{"compound": "In2AlNAs2", "space_group": "P3m1", "system": "at 4.5 GPa", "method": "r²SCAN+rVV10", "density of states within about 0.2 eV of the Fermi level [states/eV per atom]": 0.118}
{"compound": "HfTiGe2", "space_group": "Pmma", "system": "+0.75% biaxial strain in the (001) plane", "method": "DFT-LDA", "density of states within about 0.2 eV of the Fermi level [states/eV per atom]": 0.458, "energy relative to the unstrained cell [meV/atom]": 1.673, "mean in-plane stress, positive in tension [GPa]": 1.922}
{"compound": "AuIn", "space_group": "Cmmm", "system": "at 6 GPa", "method": "GGA-PBEsol", "density of states within about 0.2 eV of the Fermi level [states/eV per atom]": 0.252}
{"compound": "TaVS5", "space_group": "Pmm2", "method": "PBE+D3(BJ)", "density of states within about 0.2 eV of the Fermi level [states/eV per atom]": 0.268}
{"compound": "V3Pb", "space_group": "Pm-3n", "system": "on the lattice of V3Ge", "method": "GGA-PBEsol", "density of states within about 0.2 eV of the Fermi level [states/eV per atom]": 1.194}
{"compound": "PbSi3", "space_group": "R3m", "method": "GGA-PBE", "density of states within about 0.2 eV of the Fermi level [states/eV per atom]": 0.109}
{"compound": "FeS", "space_group": "P4/nmm", "method": "LDA (VWN)", "density of states within about 0.2 eV of the Fermi level [states/eV per atom]": 0.535, "mean Fermi velocity [10⁵ m/s]": 3.060}
{"compound": "Sr2NbPbO6", "space_group": "P4/mmm", "method": "GGA-PBE", "density of states within about 0.2 eV of the Fermi level [states/eV per atom]": 0.060}
{"compound": "ScBiFe2O6", "space_group": "R3", "system": "no spin", "method": "vdW-DF-cx", "density of states within about 0.2 eV of the Fermi level [states/eV per atom]": 0.979, "energy relative to the ferromagnetic start [meV per Fe atom]": 325.5}
{"compound": "Zr4CN3", "space_group": "Pm-3m", "method": "GGA-PBEsol", "density of states within about 0.2 eV of the Fermi level [states/eV per atom]": 0.290}
{"compound": "NiAs-type TiSb", "system": "+3% uniaxial strain along [0001], other dimensions held", "method": "GGA-PBEsol", "density of states within about 0.2 eV of the Fermi level [states/eV per atom]": 0.981, "mean Fermi velocity [10⁵ m/s]": 2.456, "energy relative to the unstrained cell [meV/atom]": 8.098, "uniaxial stress, positive in tension [GPa]": 4.140}
{"compound": "RuNiGeSi", "space_group": "P2_1/m", "system": "+4.5% biaxial strain in the (010) plane, other dimensions held", "method": "GGA-PBEsol", "density of states within about 0.2 eV of the Fermi level [states/eV per atom]": 0.439, "energy relative to the unstrained cell [meV/atom]": 71.64, "mean in-plane stress, positive in tension [GPa]": 16.87}
{"compound": "α-Sc", "system": "at 6 GPa", "method": "GGA-PBEsol", "density of states within about 0.2 eV of the Fermi level [states/eV per atom]": 1.739, "mean Fermi velocity [10⁵ m/s]": 2.742}
{"compound": "ZrGa2-type TiAl2", "method": "WC", "density of states within about 0.2 eV of the Fermi level [states/eV per atom]": 0.449}
{"compound": "ZrMoN2", "space_group": "P-3m1", "system": "at 5 GPa", "method": "revTPSS", "remark": "doubtful", "density of states within about 0.2 eV of the Fermi level [states/eV per atom]": 0.297}
{"compound": "Ga3Te", "space_group": "Fm-3m", "method": "DFT-LDA", "density of states within about 0.2 eV of the Fermi level [states/eV per atom]": 0.538}